Calculated properties

zirconium dioxide (ZrO₂) [P4₂/nmc, No. 137], uniaxial [110] strain of -0.75%
functional: GGA-PBEsol
strain-induced change in total energy: 0.918 meV per atom
axial stress under uniaxial loading (tensile positive): -3.216 GPa

NaLiTi2O4 [C2/m], -1% biaxial strain in the (001) plane
functional: GGA-PBEsol
density of states within about 0.2 eV of the Fermi energy: 0.440 states/eV per atom
strain-induced change in total energy: 2.064 meV per atom
average in-plane normal stress (+ tensile, − compressive): -3.132 GPa

VSbO₅ [Amm2, No. 38], [001]–[010] shear strain: +6.75%
functional: LDA
remark: doubtful
average nearest-neighbor distance ⟨dNN⟩: 1.801 angstrom
shortest bond length from Sb to its first coordination sphere: 1.858 angstrom

tungsten telluride (WTe₂), ultrathin sheet
functional: r²SCAN
electron affinity: 3.75 eV

potassium manganese trifluoride (KMnF₃) [Pm-3m, No. 221], lattice fixed to that of KCuF₃
functional: GGA-PBEsol
average nearest-neighbor distance ⟨dNN⟩: 2.170 angstrom
mean bond length between the Mn site and its 6 nearest neighbours: 2.004 angstrom

B₃AlIn₂N₆ [P31m, No. 157]
functional: SevenNet-l3i5 (machine-learned potential)
formation energy: -0.20 eV atom⁻¹

BeZnSTe [Cm], +1.6% biaxial strain in the (001) plane
functional: MACE-MPA-0 (machine-learned potential)
strain-induced change in total energy: 3.079 meV per atom
average in-plane normal stress (+ tensile, − compressive): 1.443 GPa

WVS₄ [Cm, No. 8]
functional: optB88-vdW
cell volume per atom: 17.7 A^3/atom